AlSiO2(BO3) (P-1)
functional: r2SCAN+rVV10
formation enthalpy: -2.97 eV per atom

VSI(102) surface (P2_1/m)
functional: r2SCAN+rVV10
E_surf: 0.26 J/m²

CuAl2PN4 (I-42m)
functional: AFQMC on cohesion (against r2SCAN)
change in cohesive energy on going from DFT to auxiliary-field QMC: 0.01 eV per atom

Ni2SnO4 (Fd-3m)
functional: r2SCAN+U
ρ_calc: 6.38 g/cm³
E_compound − E_competing phases: 65 meV per atom

InGeO (C2/m)
functional: r2SCAN
ρ_calc: 5.27 g/cm³
E_compound − E_competing phases: 97 meV per atom
E_coh: 3.97 eV per atom

SrMn3S4 (P2/c)
functional: r2SCAN
maximum magnetic moment on an individual atom: 3.99 Bohr magnetons
spontaneous magnetization: 0.00 T
min(E_non-FM) − EFM: -333 meV per magnetic atom

Co2Al2S5 (P2/c)
functional: r2SCAN+rVV10
maximum magnetic moment on an individual atom: 1.63 Bohr magnetons
spontaneous magnetization: 0.00 T
abs((N_↑ − N_↓)/(N_↑ + N_↓)) at EF: 0.00 %

Nb2VS4 (Pbcn)
functional: r2SCAN+rVV10
total magnetic moment per atom: 0.00 μB per atom

SiAs2Se5 (P-1)
functional: r2SCAN+rVV10
ρ_calc: 4.44 g/cm³
E_compound − E_competing phases: 49 meV per atom
E_coh: 3.28 eV per atom

NiSi2Sb (P3m1)
functional: r2SCAN+rVV10
ρ_calc: 5.16 g/cm³
E_compound − E_competing phases: 125 meV per atom
E_coh: 4.48 eV per atom
total DOS at the Fermi energy: 0.27 per eV per atom

Nb4B (Pmmm)
functional: r2SCAN
total magnetic moment per atom: 0.00 μB per atom

MgSc2Te4 (C2/m)
functional: r2SCAN+rVV10
ρ_calc: 5.10 g/cm³
E_coh: 4.20 eV per atom

Cu3Sb2 (Pnma)
functional: r2SCAN+rVV10
average volume per atom: 17.3 Å3/atom

S (R-3)
functional: rev-vdW-DF2
total magnetic moment per atom: 0.00 μB per atom

AgSbSe (P21/c), (012) surface
functional: r2SCAN
E_surf: 0.22 J/m²

BiAl3O6 (C2/c)
functional: r2SCAN+rVV10
total magnetic moment per atom: 0.00 μB per atom

Co2NiGa2 (I4/mmm)
functional: r2SCAN+rVV10
average volume per atom: 11.7 Å3/atom

AsSe2 (C2)
functional: r2SCAN+rVV10
formation enthalpy: -0.09 eV per atom

CoRuO2(BO3) (P-3)
functional: r2SCAN+U
remark: the magnetic order is undecided
maximum magnetic moment on an individual atom: 2.70 Bohr magnetons
spontaneous magnetization: 0.00 T
abs((N_↑ − N_↓)/(N_↑ + N_↓)) at EF: 0.00 %

Zn2ScAlS5 (R3m)
functional: optB86b-vdW
formation enthalpy: -1.19 eV per atom

YV5Co3 (Pmma)
functional: r2SCAN
ρ_calc: 6.66 g/cm³
E_compound − E_competing phases: 75 meV per atom
E_coh: 4.70 eV per atom
total DOS at the Fermi energy: 0.83 per eV per atom

Cu2ZnMn(AsO4)2 (C2/m)
functional: r2SCAN+U
ρ_calc: 5.47 g/cm³
E_compound − E_competing phases: 34 meV per atom

Ti2OSe2 (P6_3/m)
functional: r2SCAN+rVV10
average volume per atom: 17.9 Å3/atom

LaHg2(10-11) surface (P6/mmm)
functional: r2SCAN
E_vac − EF: 3.34 eV

Ti3AlP4 (P3m1)
functional: r2SCAN+rVV10
average volume per atom: 16.4 Å3/atom

HoCu4Au (F-43m)
functional: r2SCAN
remark: 4f moments left out
total magnetic moment per atom: 0.00 μB per atom

In2SbAs (P3m1)
functional: r2SCAN+rVV10
formation enthalpy: -0.24 eV per atom

hexagonal perovskite Ba5Ta4O15
functional: HSE06
computed energy gap: 4.55 eV
lab value: band gap 3.9 eV (layered perovskite type, powder)

MnIr4Ga (P-6m2)
functional: r2SCAN
modulus of rigidity (G): 133 GPa
Young's modulus E: 342 GPa

Ca3Y2Bi3 (P63/mcm)
functional: r2SCAN+rVV10
maximum magnetic moment on an individual atom: 0.10 Bohr magnetons
spontaneous magnetization: 0.00 T
abs((N_↑ − N_↓)/(N_↑ + N_↓)) at EF: 0.00 %
min(E_non-FM) − EFM: -15 meV per magnetic atom

LaMgInTe4 (I-4)
functional: r2SCAN+rVV10
computed energy gap: 1.24 eV

Cs3K2Al3TiF18 (Cm)
functional: HSE06
computed direct band gap: 6.89 eV